Computed values

stannite Cu2ZnSnSe4, +4.5% (001) biaxial strain, out-of-plane dimension fixed; MACE-MPA-0 (machine-learned potential); elastic strain energy 31.68 meV per atom; mean in-plane stress σ_∥ (positive = tensile) 4.261 GPa
CuCd3Zn2O6 in P3m1; DFT-PBE; net magnetization 0.06 μB per atom
La2MoSbSe2 in P-4m2; DFT-PBE; ρ 6.813 g/cm³; average nearest-neighbor distance ⟨d_NN⟩ 2.953 Å; length of lattice vector a 4.061 Å; c-axis length 9.657 Å; mean bond length between the Se site and its 4 nearest neighbours 2.993 Å
MgGeN2 in P21/c, +1% (010) biaxial strain; DFT-PBE; elastic strain energy 1.450 meV per atom; mean in-plane stress σ_∥ (positive = tensile) 1.815 GPa
Rb2ZnSeSO6 in R-3m; DFT-PBE; conduction-band effective mass 0.59 m_e
GeCO4 in Cc; LAK (remark: doubtful); direction-averaged hole mass m_h (harmonic mean) 3.572 m_e
CdC2Se2 in Pc; revTPSS (remark: doubtful); DOS within ~0.2 eV of E_F 0.058 states/eV per atom
rhombohedral BiAlO3 in R3c; DFT-HSE06; calculated E_gap 3.99 eV
C11b NbSi2, -0.5% (001) biaxial strain; PET-OMat-S (machine-learned potential); elastic strain energy 0.771 meV per atom; mean in-plane stress σ_∥ (positive = tensile) -1.664 GPa
ordered Sn0.5Si0.5O2 in Pc; HSE06@PBE; calculated direct gap E_g,dir 5.192 eV
CdZnSiO4 in Pmc21; DFT-PBEsol; direction-averaged hole mass m_h (harmonic mean) 1.330 m_e
Ca2AuAs in Fm-3m, -1.5% (110) biaxial strain; CHGNet 0.3.0 (machine-learned potential) (remark: without LO-TO splitting); highest optical phonon frequency at Γ 151 cm⁻¹